Simulation summary

When an isolated sheet of Ti₂Hf₃Se₈Te₂ [Cm] (1L) is calculated with r2SCAN+D3(BJ), the formation energy from the elements is -1.2 eV atom⁻¹. When In2Al3O8 [C2/m] is calculated with MACE-MPA-0 (machine-learned potential), the formation energy from the elements is -2.4 eV atom⁻¹. When Ti₂TaC₃(101̄0) [P3̄m1] (10.7 Å thin film) is calculated with hybrid DFT (HSE06), the calculated VBM–CBM gap is 0.0 eV. When a tantalum-on-germanium substitution in magnesium germanium arsenide [I4̄2d] (1/8 substitution) is calculated with r2SCAN+rVV10, the total magnetization of the cell is 1 Bohr magnetons and the highest spin magnetic moment among all atomic sites is 0.482 Bohr magnetons. When the (100) surface of YPt2GaSi [P4/nmm] (4.1 Å film) is calculated with DFT (r2SCAN), the E_vac − E_F is 4.1 eV. We ran hybrid DFT (HSE06) on a neutral C vacancy in Al2C [P63/mmc] (54-atom cell) and found that its electronic density of states near the Fermi level (within about 0.4 eV) is 0.144 states/eV per atom. When an iron-on-copper substitution in CuPd₂Mg₆ [P3̄m1] (1/4 substitution) is calculated with DFT (r2SCAN), the a-axis lattice constant is 4.596 Å, the lattice constant c is 8.572 Å, the mean dopant–neighbour distance over the 8 closest atoms is 2.755 Å and the volume change per atom is 0.161 %. When a neutral missing zirconium atom in Ni₄Zr₃Si₂ [P31m] (simulation box of 27 atoms) is calculated with hybrid DFT (HSE06), the electronic density of states near the Fermi level (within about 0.4 eV) is 0.528 states/eV per atom. We ran HSE06+D3 on Zr₂HfS₅Te [P1] and found that its atomic volume is 25 Å^3/atom. When Nb₂Ta₃Se₄ [Cm] is calculated with SCAN+rVV10, the electronic density of states near the Fermi level (within about 0.4 eV) is 0.489 states/eV per atom. We ran r2SCAN+D3(BJ)-ATM on TlKSe₂(100) [I4/mcm] (12.0 Å thin film) and found that its E_surf is 0.3 J m⁻². We ran DFT (PBEsol) on Cl substituting for P in zinc-blende GaP [F-43m] (1 in 16) and found that its substitution energy E_sub is 1.9 eV. We ran vdW-DF-cx on neutral calcium on the gold site in Cu₄AuCa [F4̄3m] (24-atom cell, chemical potentials of the pure elements) (remark: doubtful: it includes the strain energy of another functional's geometry) and found that its formation energy is 0.7 eV. We ran DFT (PBEsol) on the (001) surface of IrCo6Ni5 [Immm] (15.7 Å film) and found that its electronic density of states near the Fermi level (within about 0.2 eV) is 1.325 states/eV per atom, its spin polarisation of the electronic states near the Fermi level is -53.68 % and its highest spin magnetic moment among all atomic sites is 1.925 Bohr magnetons. When Al₉Ga₁₅Se₁₂P₂S₁₀ [Cm] (far configuration) is calculated with TM (remark: doubtful: it includes the strain energy of another functional's geometry), the defect–defect interaction energy (negative if attractive) is -0.295 eV. When Bi₄Rh₂Mg(101̄1) [R3̄m] (7.7 Å thin film) is calculated with hybrid DFT (HSE06), the calculated VBM–CBM gap is 0.0 eV. We ran DFT (r2SCAN) on a neutral missing indium atom (next to 3 Ag, 3 Au, 3 In and 2 Ni) in In₂AgAuNi [P3m1] (30-atom cell, chemical potentials of the pure elements) (remark: doubtful) and found that its formation energy is 1.2 eV. When a neutral missing oxygen atom (next to 2 Ru) in RuTiSr₃O₇ [I4mm] (simulation box of 48 atoms) is calculated with DFT (r2SCAN) (remark: doubtful: the cells may differ in a second way, such as a distortion that only some of them made, so their differences needn't come from the stated change), the electronic density of states near the Fermi level (within about 0.4 eV) is 0.140 states/eV per atom and the spin polarisation of the electronic states near the Fermi level is -73.07 %. When Zn₃Se₂Te(010) [Cc] (6.1 Å thin film) is calculated with HSE12, the calculated E_g (direct) is 3.211 eV. When BiTlRbCs(010) [Imm2] (12.5 Å thin film) is calculated with HISS, the calculated E_g (direct) is 0.470 eV. When a thin film exposing the (110) face of InZnHf₂ (~8 Å thick, outermost In replaced by Al) is calculated with DFT (PBEsol), the calculated VBM–CBM gap is 0.0 eV. When an isolated sheet of VMo₂Se₅Te [Cm] (1L) is calculated with rVV10, the highest spin magnetic moment among all atomic sites is 0.699 Bohr magnetons. We ran DFT (r2SCAN) on Sn₂Ga₃Au₈ [C2/m] and found that its atomic volume is 21 Å^3/atom. We ran DFT (LDA) on a neutral missing bromine atom (next to 1 I) in KIBr₆ [P1̄] (24-atom cell, chemical potentials of the pure elements) (remark: doubtful: it includes the strain energy of another functional's geometry) and found that its formation energy is 1.3 eV. We ran hybrid DFT (HSE06) on Ra₂TeH₂(101) [I4/mmm] (8.5 Å thin film) and found that its calculated VBM–CBM gap is 2.4 eV. We ran hybrid DFT (HSE06) on MnFe6Pt2Ni [P4mm] (remark: doubtful) and found that its formation energy from the elements is -0.2 eV atom⁻¹. When Ni₄Ti₇Sc [Cm] (far configuration) is calculated with r2SCAN+rVV10, the electronic density of states near the Fermi level (within about 0.4 eV) is 1.128 states/eV per atom and the defect–defect interaction energy (negative if attractive) is -0.286 eV. We ran LDA (VWN) on Ir₃Ru [P4/mmm] and found that its electronic density of states near the Fermi level (within about 0.4 eV) is 0.921 states/eV per atom. We ran r2SCAN+D3(BJ)-ATM+SOC on a neutral missing nitrogen atom (site 4 of 4) in Zr₆HfN₇ [C2/m] (28-atom cell, chemical potentials of the pure elements) (remark: doubtful: it includes the strain energy of another functional's geometry) and found that its formation energy is 3.6 eV. When Mn substituting for Ni in BiNiF6 [R-3] (1 in 4) is calculated with HSEsol, the highest spin magnetic moment among all atomic sites is 2.672 Bohr magnetons. When a neutral missing magnesium atom (next to 10 Ga and 2 Mg) in Ga₁₃Mg₃ [Amm2] (32-atom supercell, Mg-rich conditions) is calculated with r2SCAN+rVV10, the formation energy is 0.5 eV. We ran r2SCAN+SOC on Sn₂Ca [R3̄m] and found that its formation energy from the elements is -0.5 eV atom⁻¹.